First-principles data

[r²SCAN with HSE06 band edges] CsSiP2O7F in P2_1, monoclinic, S at the F position (SF) (remark: further charges may be stable): (3+/1+) transition level above the valence band = 1.15 eV, (3+/1+) transition level below the conduction band = 6.12 eV, (1+/0) donor level above the valence band = 2.10 eV, (1+/0) donor level below the conduction band = 5.17 eV, (0/1-) acceptor level above the valence band = 3.86 eV, (0/1-) acceptor level below the conduction band = 3.41 eV